DFT results

- amorphous mixed oxide of indium, gallium and zinc in the atomic proportions 2:1:1, In atom (bonded to 5 O at 2.03 to 2.47 Å), defect-free, quenched sample 1: DFT-r2SCAN (remark: such values missed their lab check, which had only other elements; a learned potential made the glass) nuclear quadrupole interaction constant C_Q(¹¹⁵In) -314 MHz, quadrupolar asymmetry 0.41
- amorphous In-Ga-Zn oxide (In:Ga:Zn = 4:2:3), In atom (bonded to 6 O; 3.21 Å from the defect) at interstitial H (charge -1; as H on metal; nearest metals Zn at 1.7 Å, In at 2.0 Å, Zn at 2.4 Å, Ga at 3.2 Å and In at 3.2 Å): HSE06 on r2SCAN geometries (remark: such values missed their lab check, which had only other elements; a learned potential made the glass; usually not the lowest form at this charge) nuclear quadrupole interaction constant C_Q(¹¹⁵In) -163 MHz
- a-In-Zn-O (cation ratio In:Zn = 2:1), In atom (bonded to 5 O and 1 H; to 6 O without the defect; 2.13 Å from the defect) at an O vacancy holding one H (charge +1; as H on metal; the missing O was bonded to 3 In and 1 Zn; nearest metals Zn at 1.8 Å, In at 2.1 Å, In at 2.3 Å, In at 2.6 Å and In at 3.4 Å): HSE06 on r2SCAN geometries (remark: such values missed their lab check, which had only other elements; a learned potential made the glass) nuclear quadrupole interaction constant C_Q(¹¹⁵In) 296 MHz
- amorphous InGaZnO4 of low density (4.75 g/cm³), In atom (bonded to 5 O and 1 H; to 6 O without the defect; 2.11 Å from the defect) at an O vacancy holding one H (charge +1; as H on metal; the missing O was bonded to 2 In and 1 Zn; nearest metals In at 1.7 Å, In at 2.4 Å, Ga at 3.1 Å, Zn at 3.3 Å and In at 3.6 Å): DFT-r2SCAN (remark: such values missed their lab check, which had only other elements; a learned potential made the glass) nuclear quadrupole interaction constant C_Q(¹¹⁵In) 200 MHz, quadrupolar asymmetry 0.68
- amorphous In-Ga-Zn oxide (In:Ga:Zn = 2:2:1), In atom (bonded to 5 O at 2.06 to 2.21 Å), defect-free, quenched sample 6: LAK on r2SCAN geometries (remark: such values missed their lab check, which had only other elements; a learned potential made the glass; the sign means little, as η is near 1) nuclear quadrupole interaction constant C_Q(¹¹⁵In) -205 MHz
- a-In-Ga-O (cation ratio In:Ga = 3:1), In atom (bonded to 5 O at 2.06 to 2.33 Å), defect-free, quenched sample 4: HSE06 on r2SCAN geometries (remark: such values missed their lab check, which had only other elements; a learned potential made the glass) nuclear quadrupole interaction constant C_Q(¹¹⁵In) 421 MHz
- amorphous mixed oxide of indium, gallium and zinc in the atomic proportions 5:1:3, In atom (bonded to 5 O at 2.08 to 2.24 Å) (the higher in coupling of 2 such), defect-free, quenched sample 2: DFT-r2SCAN (remark: such values missed their lab check, which had only other elements; a learned potential made the glass) nuclear quadrupole interaction constant C_Q(¹¹⁵In) -185 MHz, quadrupolar asymmetry 0.72
- amorphous mixed oxide of indium, gallium and zinc in the atomic proportions 4:1:1, In atom (bonded to 5 O; to 6 O without the defect; 3.84 Å from the defect) at an O vacancy holding one H (charge -1; as H on metal; the missing O was bonded to 2 In and 2 Ga; nearest metals Ga at 1.8 Å, Ga at 2.2 Å, In at 2.3 Å, In at 2.3 Å and Ga at 3.4 Å): DFT-r2SCAN (remark: such values missed their lab check, which had only other elements; a learned potential made the glass; the structure isn't a minimum in HSE06; it may ionize in a larger cell; metals trap two of the electrons, and in HSE06 such forms are almost never as stable as charge +1) nuclear quadrupole interaction constant C_Q(¹¹⁵In) -232 MHz, quadrupolar asymmetry 0.33